First-principles data

We ran DFT-LDA on δ′-Ti2N(001) (11.0 Å film) and found that its surface formation energy is 2.43 J/m^2.
When Sc2S3(010) (C2/m, no. 12) (16.4 Å film) is calculated with DFT (PBEsol), the electron affinity (EA) is 4.41 eV.
We ran rVV10 on the point defect V_Se^{0} in 2H-WSe2 (P6_3/mmc, no. 194) (24-atom cell, W-rich) and found that its E_form is 2.21 eV.
When the point defect V_N^{0} (site 3 of 3) in Ga3AlN3As (P3m1, no. 156) (32-atom cell, from the pure elements) is calculated with WC (remark: doubtful: it includes the strain energy of another functional's geometry), the E_form is 1.65 eV.
When Bi3SbO4Br4 (I4mm, no. 107) is calculated with DFT-LDA, the hole effective mass (harmonic mean over directions) is 2.857 m0 and the BiOBr–SbOBr mixing energy (P4/nmm endmembers as reference) is -4.066 meV per atom.
We ran DFT (PBEsol) on CsKH2F4(100) (I422, no. 97) (14.8 Å film) and found that its slab thickness d between the centres of the outermost atoms is 13.22 Å.
We ran PET-OMAD-S (machine-learned potential) on the point defect Al_Hg in LaHg (P4/mmm, no. 123) (under +3% of biaxial strain in the (001) plane, 1 in 16) and found that its substitution energy is 0.52 eV.
We ran DFT (PBEsol) on the (010) surface of WRuO4 (Cmmm) (3.4 Å film) and found that its mean distance to the closest neighbouring atom is 1.938 Å, its slab thickness d between the centres of the outermost atoms is 2.600 Å and its smallest interatomic separation is 1.905 Å.